Simulation summary

formula, space group, case, functional, remark, result
m-ZrO2, -, "(Sr_Zr + V_O) complex, charge -1, spin 1/2, on the O site with 3 Zr at a mean 2.09 Å, about C1 symmetry", r2SCAN on HSE06 geometries, -, total spin-up minus spin-down population of the O atoms 0.29 electrons; total spin-up minus spin-down population of the Sr atoms 0.15 electrons; total spin-up minus spin-down population of the Zr atoms 0.56 electrons
rutile SnO2, -, "(Zn_Sn + V_O) complex, charge +1, spin 1/2, about Cs symmetry", DD-PBE0 on HSE06 geometries, -, total spin-up minus spin-down population of the O atoms 1.02 electrons; total spin-up minus spin-down population of the Sn atoms -0.01 electrons; total spin-up minus spin-down population of the Zn atoms 0.00 electrons
Si, -, "(Se_Si + O_i) complex, charge +1, spin 1/2, about Cs symmetry", HSE06, probably depends on the cell's size, total spin-up minus spin-down population of the O atoms 0.01 electrons; total spin-up minus spin-down population of the Se atoms 0.03 electrons; total spin-up minus spin-down population of the Si atoms 0.96 electrons
cubic Y2O3, Ia-3, "(Zr_Y + Zr_Y) complex, charge -1, spin 1/2, on the Y site with 6 O at a mean 2.28 Å and the Y site with 6 O at a mean 2.28 Å, about C1 symmetry", r2SCAN on HSE06 geometries, -, total spin-up minus spin-down population of the O atoms 0.35 electrons; total spin-up minus spin-down population of the Y atoms 0.20 electrons; total spin-up minus spin-down population of the Zr atoms 0.45 electrons
rutile TiO2, P42/mnm, "Pd_Ti center, charge +2, spin 1, about Cs symmetry", r2SCAN on HSE06 geometries, "a lower, rearranged state exists", total spin-up minus spin-down population of the O atoms 1.92 electrons; total spin-up minus spin-down population of the Pd atoms 0.22 electrons; total spin-up minus spin-down population of the Ti atoms -0.14 electrons
ZnO (zinc oxide), -, "(S_O + V_O) complex, charge +1, spin 1/2, about Cs symmetry", HSE06, this charge is never the stable one, total spin-up minus spin-down population of the O atoms 0.30 electrons; total spin-up minus spin-down population of the S atoms 0.05 electrons; total spin-up minus spin-down population of the Zn atoms 0.66 electrons